Calculated properties

Calculations on CsScMnCl6 (cesium scandium manganese chloride) in P312 with r2SCAN yield a frequency of the lowest Γ-point optical mode (negative values denote imaginary frequencies) of 45.78 cm⁻¹.
With HSE06, we obtain for PbHgZn2S4 in R3m an average volume per atom of 25 Å³ per atom.
Calculations on MgCu2Sn intermetallic in Fm-3m with r2SCAN yield an electronic DOS in a window of about ±0.2 eV centered on the Fermi energy of 0.243 states/eV per atom and a mean carrier speed at the Fermi energy of 8.962 10⁵ m/s.
With HSEsol, we obtain for CdAlSiN3 in P2_1 a calculated energy gap of 3.3 eV.
Calculations on CoRhAg2Te8 (cobalt rhodium silver telluride) in C2/m with SevenNet-0 (machine-learned potential) yield a ΔHf of -0.2 eV atom⁻¹.
With HSE06, we obtain for Ti2Rh6B (titanium rhodium boride) in Fm-3m a ΔHf of -0.9 eV atom⁻¹.
With PET-OMat-S (machine-learned potential), we obtain for La3YS8 (lanthanum yttrium sulfide) in P1 a VRH shear modulus G of 18.98 GPa, a VRH Young's modulus of 51.55 GPa, a ν (Hill average) of 0.358, an isotropic aggregate VP of 4.575 km s⁻¹, a transverse sound velocity vt of the polycrystalline aggregate of 2.152 km s⁻¹ and a θD from elastic constants of 244.3 K.
Calculations on molybdenum mononitride (MoN) in P6_3/mmc (under uniaxial strain of +1% in the [0001] direction) with PBEsol yield a frequency of the lowest Γ-point optical mode (negative values denote imaginary frequencies) of 112.9 cm⁻¹.
Calculations on MgScPtAu in F-43m (on the lattice of MgScPtCu) with HSE06 yield an electronic DOS in a window of about ±0.2 eV centered on the Fermi energy of 0.384 states/eV per atom and a mean carrier speed at the Fermi energy of 10.17 10⁵ m/s.
With r2SCAN, we obtain for CdIn2S4 in I-42m (remark: without LO-TO splitting) a highest phonon wavenumber at q = 0 (without LO–TO splitting) of 326 cm⁻¹. When CdIn2S4 (spinel, Fd-3m) is measured, the highest zone-centre phonon is 366 cm⁻¹ (300 K, A1g, Raman).
Calculations on PtPd3Mn4 in I4/mmm (-1.2% uniaxial strain along [100]) with r2SCAN yield an average volume per atom of 15 Å³ per atom.
Calculations on NaAuSe (sodium gold selenide) in F-43m with PET-OMAD-S+D3(BJ) (machine-learned potential) yield a ΔHf of -0.4 eV atom⁻¹.
With SevenNet-l3i5 (machine-learned potential), we obtain for InAl4Sb5 (indium aluminum antimonide) in Cm a ΔHf of -0.2 eV atom⁻¹.
With r²SCAN+D3(BJ), we obtain for CaCdH2O2F2 in Pm a mean electronic dielectric constant ε∞ of 2.582 and a n_avg (long-wavelength limit, mean over directions) of 1.607.
Calculations on Ca2PtFeN (calcium platinum iron nitride) in P4/mmm with HSE06 yield a calculated energy gap of 0.0 eV.
Calculations on Hf3PbC (hafnium lead carbide) in Cmcm with LDA yield an electronic DOS in a window of about ±0.2 eV centered on the Fermi energy of 0.450 states/eV per atom.
Calculations on In2Ga2N3As in Pmm2 ((010) in-plane biaxial strain of +2.4%) with PET-OMAD-S (machine-learned potential) (remark: without LO-TO splitting) yield a highest phonon wavenumber at q = 0 (without LO–TO splitting) of 542 cm⁻¹.
Calculations on Ta2Al in Fmmm with N12 yield an electronic DOS in a window of about ±0.2 eV centered on the Fermi energy of 0.678 states/eV per atom, a mean carrier speed at the Fermi energy of 4.497 10⁵ m/s, a direction-averaged Drude plasma frequency of 5.549 eV and a direction-averaged ρλ of 9.536 10⁻¹⁶ Ω m².
With HSE06, we obtain for Au5AgZn intermetallic in P4/mmm an electronic DOS in a window of about ±0.2 eV centered on the Fermi energy of 0.213 states/eV per atom.
With HSE06, we obtain for Ba2MgV2O8 (barium magnesium vanadium oxide) in R-3m a ΔHf of -2.7 eV atom⁻¹.
With r2SCAN, we obtain for Ca2SnGeAs4 in I-4 an average volume per atom of 28 Å³ per atom.
Calculations on AgCuGa2Te2S2 in C2 with LDA yield an average volume per atom of 23 Å³ per atom.
With r2SCAN, we obtain for Mg2Hf2AsP3 in Pm an average volume per atom of 19 Å³ per atom.
Calculations on MgHf3N4 (magnesium hafnium nitride) in Pm-3m (under +2.4% shear between [001] and [110]) with PBEsol yield an electronic DOS in a window of about ±0.2 eV centered on the Fermi energy of 0.150 states/eV per atom, a strain energy Es of 3.355 meV atom⁻¹ and a shear stress of 4.060 GPa.